Cu2S [P-1] by r2SCAN -> G 21 GPa, modulus of elasticity in tension 55 GPa
Al₂Si₂O₇ [P3̄1m, #162] by r2SCAN -> G 93 GPa, modulus of elasticity in tension 238 GPa
Eu-Hf-Ir-Pt compound EuHfIr₂Pt₄ [I4/mmm, #139] by r2SCAN -> G 106 GPa, modulus of elasticity in tension 276 GPa
Sc-Hg-Al compound Sc₂HgAl [Fm3̄m, #225] by r2SCAN -> G 32 GPa, modulus of elasticity in tension 85 GPa
zirconium nickel antimonide Zr₃Ni₃Sb₄ [I4̄3d, #220] by r2SCAN+rVV10 -> G 72 GPa, modulus of elasticity in tension 184 GPa
MgCu2-type cerium dialuminide by PBE -> G 50 GPa, modulus of elasticity in tension 121 GPa
C15 Ni₂Zr by r2SCAN -> G 81.4 GPa, modulus of elasticity in tension 212 GPa
NiAs-type PtSb [P6₃/mmc, #194] by r2SCAN -> G 33 GPa, modulus of elasticity in tension 92 GPa
MoIrSi [Pnma] by PBE -> G 99 GPa, modulus of elasticity in tension 264 GPa
Si₁₆Sb₈As₃₀Te₉ [P3̄, #147] by r2SCAN+rVV10 -> G 15 GPa, modulus of elasticity in tension 39 GPa
Pr-Pt-Be compound PrPt₃Be [P4mm, #99] by PBE -> G 47.9 GPa, modulus of elasticity in tension 129 GPa
Ti-W-In compound Ti₃W₁₅In₂ [P4/mmm, #123] by r2SCAN -> G 119 GPa, modulus of elasticity in tension 302 GPa
scandium titanium chromium carbide Sc₂TiCrC₄ [Immm, #71], spin-paired calculation by r2SCAN -> G 141 GPa, modulus of elasticity in tension 345 GPa
holmium rhenium osmium boride Ho₂ReOsB₄ [Pmn2₁, #31] by PBE -> G 130 GPa, modulus of elasticity in tension 324 GPa
Fe3Ni3Ge2 [R3m] by r2SCAN -> G 53 GPa, modulus of elasticity in tension 145 GPa
FeBe2 [Fd-3m] by r2SCAN -> G 153.2 GPa, modulus of elasticity in tension 345 GPa
Ta₂BaO₅F₂ [I4/mmm, #139] by r2SCAN+rVV10 -> G 72 GPa, modulus of elasticity in tension 175 GPa
LiGaO2 [I41/amd] by PBE -> G 83 GPa, modulus of elasticity in tension 203 GPa
cubic rubidium manganese fluoride by r2SCAN+U -> G 34 GPa, modulus of elasticity in tension 87 GPa; vs experiment: shear modulus 34.1 GPa (perovskite (cubic), 295 K, Hill average from single-crystal constants, ultrasonic pulse)
magnesium hexafluorogermanate (MgGeF₆) [R3̄, #148] by r2SCAN+rVV10 -> G 43 GPa, modulus of elasticity in tension 93 GPa
LaNi2B3 [C2/m], no spin by r2SCAN -> G 70 GPa, modulus of elasticity in tension 182 GPa
Li-La-Sn compound LiLaSn₂ [Cmcm, #63] by r2SCAN -> G 29 GPa, modulus of elasticity in tension 75 GPa
Li-Yb-Pb compound Li₂YbPb [Fm3̄m, #225] by r2SCAN -> G 26.5 GPa, modulus of elasticity in tension 63 GPa
Ba-Pt-Ag-Cd compound Ba₂Pt₉Ag₂Cd₆ [R3̄m, #166] by r2SCAN -> G 43 GPa, modulus of elasticity in tension 114 GPa